Computed values

According to HSE06 on r²SCAN geometries, a Zn atom (bonded to 4 O at 1.96 to 2.10 Å) in amorphous oxide with a metal composition of In:Ga:Zn = 2:1:2 (quenched sample no. 2, free of defects) (remark: such values missed their lab check; a learned potential made the glass) has a C_Q (e²qQ/h) of ⁶⁷Zn of 30.2 MHz.
At the HSE06 on r²SCAN geometries level, an O atom (bonded to 2 In and 2 Zn; 3.82 Å from the defect) at an O vacancy holding one H (charge +1; as H on metal; the missing O was bonded to 1 In and 3 Zn; nearest metals Zn at 1.7 Å, In at 2.2 Å, Zn at 2.4 Å, Zn at 2.5 Å and In at 3.3 Å) in amorphous In-Zn mixed oxide with a molar In-to-Zn ratio of 1:1 (remark: such values missed their lab check; a learned potential made the glass) shows a ¹⁷O quadrupole coupling constant (C_Q) of 3.65 MHz.
According to ωB97M-V/C-PCM//B3LYP-D4, the Si-N bond-breaking reaction in wet etching of silicon nitride by aqueous F⁻ (cluster model Si(NH₂)₂(OH)-NHSiH₃) (microsolvated by 3 extra waters, 1 mol/L etchant, associative route) (remark: this method missed its lab check; ωB97M-V's Si-N barriers are far below those from measured etch rates) has a ΔG‡(25 °C, largest rise from reactants or any earlier minimum) of 74.9 kJ mol⁻¹ and a lg(k/s⁻¹) per bond from Eyring theory at 25 °C and c(etchant) = 1 mol/L of -0.3.
According to RPBE ΔSCF on r²SCAN+rVV10 geometries, a Cl atom (bonded to Ti of the surface) of reacted MoO2Cl2 (split into ClMoO2 (on Si and Ti) and Cl (on Ti)) on bare C54-TiSi2(001) (coverage 0.64 per nm²) (remark: its lab check passed, but had no case like this; the thin slab distorts; the surface is metastable, as it has a lower form; other products may be lower) has a Cl 2p3/2 core-level binding energy relative to EF (calibrated against one experimental peak) of 198.09 eV.
At the B2GP-PLYP-D3(BJ)//ωB97X-D3(BJ) level, the gas-phase ion-pair dissociation e⁻ + BaH₂ → BaH⁺ + H⁻ + e⁻ (remark: not checked against measurements) shows a reaction threshold energy from thermochemistry at 0 K of 6.52 eV.
At the PBEsol + Boltzmann transport with a constant mean free path level, pyrite-type CuS₂ (r²SCAN geometry) (remark: the same calculation in r2SCAN missed its lab check) shows a normal Hall coefficient at 295 K (low field, negative for n-type conduction) of 1.95 ×10⁻¹⁰ m³/C.
At the ωB97M-V/SMD//B3LYP-D4 with no outer waters level, aqueous [WO(OH)5]²⁻ (octahedral, doublet) shows an energy of the highest occupied molecular orbital of -6.751 eV, an E(LUMO) (may correspond to a diffuse state) of 0.975 eV, a ΔG_solv (implicit solvent) of -928.5 kJ mol⁻¹ and an electric dipole moment with respect to the center of mass of 3.05 D.
According to harmonic transition-state theory on r²SCAN+rVV10//rev-vdW-DF2, the dissociation step *CH₃C(CH)CH → *CH₃CCH + *CH on the (110) facet of RhAl terminated by both Al and Rh (remark: the same calculation in rev-vdW-DF2 missed its lab check on barriers; the saddle has no imaginary mode on a rigid slab; the barrier may be too low, as DFT didn't follow the whole path) has a 200 °C forward rate constant, log10(k/s⁻¹) of 0.1, a 300 °C forward rate constant, log10(k/s⁻¹) of 2.4, a 400 °C forward rate constant, log10(k/s⁻¹) of 4.0 and a log10 of the site-normalized backward rate constant in s⁻¹ at unit coverages, 300 °C of 1.6.